| Formula | Symmetry | System | Theory | Result |
|---|---|---|---|---|
| SrCa2F6 | Immm | (110)-oriented surface, film thickness 13.0 Å | PET-MAD-S 1.6+D3(BJ) (machine-learned potential) | surface energy σ 0.56 J/m2 |
| lutetium orthoaluminate | R3c | - | DFT-PBEsol | volume per atom 10.0 Å^3/atom |